DFT results

GGA-PBEsol gives the (010) face of monoclinic Al4AsSb3 in Cm (8.6 Å film) a γ_surf of 0.63 J m-2.